alpha-quartz silica (P3<sub>2</sub>21, no. 154), platinum incorporated on the silicon sublattice (Pt<sub>Si</sub>), charge 0, spin 1, about C2 symmetry, nucleus: O with 1 Si at 1.62 Å and 1 Pt at 1.87 Å, 1.87 Å from the atom with the most spin, mean of 2 alike by HSE06 => integrated p spin density inside the atomic PAW sphere 0.186 electrons